First-principles data

Rb2CuCl4 (Cmce) by optB86b-vdW → formation energy per atom -1.56 eV atom⁻¹
Na2Ti5O11 (C2/m) by PBEsol → formation energy per atom -2.93 eV atom⁻¹
hexagonal ThOs3Si2 (P6/mmm) by r2SCAN → formation energy per atom -0.54 eV atom⁻¹
BaAcTe2 (P4/mmm) by r2SCAN+rVV10 → formation energy per atom -1.92 eV atom⁻¹
hexagonal YPd2Al (P63/mmc) by r2SCAN → formation energy per atom -0.96 eV atom⁻¹
tetragonal Hf2IrCuSn2 (I-42d) by r2SCAN → formation energy per atom -0.65 eV atom⁻¹
tetragonal CaIn2Pb (P4/mmm) by r2SCAN → formation energy per atom -0.40 eV atom⁻¹
orthorhombic Sr3In4Pb (Cmcm) by r2SCAN+rVV10 → formation energy per atom -0.64 eV atom⁻¹